Simulation summary

Within DFT-r2SCAN, MoWB [P4/mbm] is found to have a calculated band gap E_g of 0.00 eV.